Calculated properties

- Al1 Ba1 Sn1 [P-6m2, No. 187], keeping the BaAlGe lattice: PBEsol ΘD (elastic) 289.7 K
- Au1 In3 [C2/m, No. 12], -2.25% (001) biaxial strain: LDA (remark: doubtful) mean Fermi speed 9.729 10⁵ m/s
- CoNiAl2 [P4/mmm], +3% biaxial strain in the (001) plane: PBEsol out-of-plane strain normal to (001) -3.761 %
- Ge1 Sb4 Sn1 Te8 [Cm, No. 8], under uniaxial strain of +2% in the [001] direction, other dimensions fixed: PBE mean NN distance 2.877 Å, shortest Sn–X distance (X in the first shell) 2.914 Å, maximum distance from Sn to its first-shell neighbors 3.514 Å